The (0001) face of Pd-Cu compound Pd3Cu in P-3m1 (slab: large) was studied in RPBE, where its RPBE-calculated oxygen adsorption energy ΔE_O* equals 1.47 eV, its *OH adsorption energy ΔE from RPBE equals 0.86 eV and its ΔE_O* − ΔE_OH* from RPBE equals 0.60 eV. Within RPBE, 2H-niobium disulfide(0001) in P63/mmc is found to have a RPBE-calculated oxygen adsorption energy ΔE_O* of 2.10 eV. Within RPBE, the (11-1) face of cobalt germanide Co7Ge in C2/m (slab: large) (remark: relaxed again to a b axis 24% longer than its try's) is found to have a RPBE-calculated oxygen adsorption energy ΔE_O* of 0.09 eV. Within RPBE, the (22-3) face of Ta-Ni-Pd compound Ta7Ni18Pd3 in C2/m is found to have a RPBE-calculated oxygen adsorption energy ΔE_O* of -1.14 eV, a RPBE-calculated carbon adsorption energy ΔE_C* of 2.04 eV and a DFT-RPBE ΔΔE_ads(C − O) of 3.17 eV. The (013) face of Mn-Pd compound MnPd2 in Pnma was studied in RPBE, where its RPBE-calculated oxygen adsorption energy ΔE_O* equals 0.16 eV, its *CO adsorption energy ΔE from RPBE equals -1.45 eV and its ΔE_O* − ΔE_CO* from RPBE equals 1.62 eV. ullmannite-type PdSbS(110) was studied in RPBE, where its RPBE-calculated oxygen adsorption energy ΔE_O* equals 1.27 eV, its *CO adsorption energy ΔE from RPBE equals -0.70 eV and its ΔE_O* − ΔE_CO* from RPBE equals 1.97 eV. Within RPBE, the (110) face of manganese tin antimonide MnSnSb2 in I-42d is found to have a RPBE-calculated oxygen adsorption energy ΔE_O* of 0.63 eV. The (0001) face of Rh-Pt compound RhPt2 in P-3m1 (slab: large) was studied in RPBE, where its RPBE-calculated oxygen adsorption energy ΔE_O* equals 1.71 eV, its *OH adsorption energy ΔE from RPBE equals 1.05 eV and its ΔE_O* − ΔE_OH* from RPBE equals 0.66 eV. Within RPBE, the (110) face of Co-Ni compound CoNi2 in Immm is found to have a RPBE-calculated oxygen adsorption energy ΔE_O* of 0.21 eV. α-Fe6Ga5(023) was studied in RPBE, where its RPBE-calculated oxygen adsorption energy ΔE_O* equals -0.54 eV. Within RPBE, the (10-10) face of Li-Ni-Sn compound LiNi5Sn3 in P63/mcm is found to have a RPBE-calculated oxygen adsorption energy ΔE_O* of -0.08 eV. Within RPBE, Ga2 Ge1 Nb2 Si1(001) in Pm is found to have a RPBE-calculated oxygen adsorption energy ΔE_O* of -0.03 eV.